Calculated properties

InxGa1−xAs (x = 0.3125)/InxGa1−xAs (x = 0.125) on a (001) In0.125Al0.875As substrate was studied in HSE06 + spin-orbit coupling, where its conduction band lineup (In0.125Ga0.875As measured from In0.3125Ga0.6875As) equals 0.127 eV, its valence band lineup (In0.3125Ga0.6875As measured from In0.125Ga0.875As) equals 0.0565 eV, its computed bandgap of In0.3125Ga0.6875As equals 0.839 eV and its computed bandgap of In0.125Ga0.875As equals 1.02 eV. In0.9375Al0.0625As0.6875Sb0.3125/In0.125Ga0.875As0.1875Sb0.8125 on a (110) In0.25Ga0.75Sb substrate was studied in HSE06 + spin-orbit coupling (remark: a layer has next to no gap), where its conduction band lineup (In0.125Ga0.875As0.1875Sb0.8125 measured from In0.9375Al0.0625As0.6875Sb0.3125) equals 0.293 eV, its valence band lineup (In0.9375Al0.0625As0.6875Sb0.3125 measured from In0.125Ga0.875As0.1875Sb0.8125) equals -0.327 eV, its computed bandgap of In0.9375Al0.0625As0.6875Sb0.3125 equals 0.0825 eV and its computed bandgap of In0.125Ga0.875As0.1875Sb0.8125 equals 0.0479 eV. Within HSE06 + spin-orbit coupling, InxGa1−xAs (x = 0.8125)/In0.5625Al0.1875Ga0.25As on a (001) In0.625Al0.375As substrate is found to have a conduction band lineup (In0.5625Al0.1875Ga0.25As measured from In0.8125Ga0.1875As) of 0.271 eV, a valence band lineup (In0.8125Ga0.1875As measured from In0.5625Al0.1875Ga0.25As) of 0.142 eV, a computed bandgap of In0.8125Ga0.1875As of 0.412 eV and a computed bandgap of In0.5625Al0.1875Ga0.25As of 0.825 eV. Within HSE06 + spin-orbit coupling, GaAs/InxGa1−xAs (x = 0.1875) on a (110) GaAs substrate is found to have a conduction band lineup (In0.1875Ga0.8125As measured from GaAs) of -0.142 eV, a valence band lineup (GaAs measured from In0.1875Ga0.8125As) of -0.106 eV, a computed bandgap of GaAs of 1.30 eV and a computed bandgap of In0.1875Ga0.8125As of 1.06 eV.